[rVV10] SiCl3 [R-3]: ΔEf = -1.3 eV/atom
[DFT (LDA)] CaFe2As2 [P-3m1] (remark: not the ground state; doubtful): ΔEf = -0.4 eV/atom